DFT results

crystal & symmetry & theory & result \\
\hline
PdFe$_{2}$ & Fd$\bar{3}$m & r2SCAN meta-GGA & mean Bader effective charge Q$_{B}$ of Fe 0.24 e; mean Bader effective charge Q$_{B}$ of Pd -0.47 e \\
In$_{2}$HfSc & Cmmm & r2SCAN meta-GGA & mean Bader effective charge Q$_{B}$ of Sc 1.23 e; mean Bader effective charge Q$_{B}$ of Hf 0.77 e; mean Bader effective charge Q$_{B}$ of In -1.00 e \\
Ni$_{2}$CaSi$_{2}$ & I4/mmm & r2SCAN meta-GGA & mean Bader effective charge Q$_{B}$ of Ca 1.38 e; mean Bader effective charge Q$_{B}$ of Ni -0.56 e; mean Bader effective charge Q$_{B}$ of Si -0.14 e \\
buergerite (NaFe$_{3}$Al$_{6}$Si$_{6}$O$_{30}$B$_{3}$F) & - & r2SCAN+U & mean Bader effective charge Q$_{B}$ of Na 0.91 e; mean Bader effective charge Q$_{B}$ of Fe 1.95 e; mean Bader effective charge Q$_{B}$ of Al 2.60 e; mean Bader effective charge Q$_{B}$ of Si 3.34 e; mean Bader effective charge Q$_{B}$ of B 2.44 e; mean Bader effective charge Q$_{B}$ of O -1.63 e \\